1T-SnSe2 (space group P-3m1), +1% uniaxial strain along [1-100]; HSE06@PBE; calculated electronic band gap 0.86 eV; vs experimental value: unstrained SnSe2 (P-3m1): band gap 1.02 eV
SnSb$_{2}$Se$_{2}$Te$_{2}$ (space group #166), -0.8% biaxial strain in the (0001) plane; DFT-r2SCAN; V/N 28.5 Å^3/atom